Simulation summary

Crystal & Space group & System & Theory & d(Co–Si) of the most stretched bond at tensile strain ε = 12.5% [Å] & d(Co–Si) of the most stretched bond at tensile strain ε = 15% [Å] & d(Co–Si) of the most stretched bond at tensile strain ε = 17.5% [Å] & d(Co–Si) of the most stretched bond at tensile strain ε = 20% [Å] & d(Co–Si) of the most stretched bond at tensile strain ε = 22.5% [Å] & d(Co–Si) of the most stretched bond at tensile strain ε = 25% [Å] \\
\hline
cobalt monosilicide & P213, No. 198 & B20 structure, in tension along [111], other stresses relaxed & r²SCAN & 2.573 & 2.633 & 2.691 & 2.747 & 2.805 & 2.889 \\